Computed values

crystal, space group, method, result
Ti4PtBi2, No. 140, r2SCAN, mean Bader effective charge QB of Ti 1.18 e; mean Bader effective charge QB of Pt -2.12 e; mean Bader effective charge QB of Bi -1.30 e
ordered Hf0.5Ti0.5Ag2, No. 123, r2SCAN, mean Bader effective charge QB of Hf 1.51 e; mean Bader effective charge QB of Ti 1.34 e; mean Bader effective charge QB of Ag -0.71 e